V2NaKN4 in P2_1/m, monoclinic | r2SCAN+rVV10 | net spin moment 0.0 μ_B/atom
YF3 in P63/mmc | HSE06 | net spin moment 0.0 μ_B/atom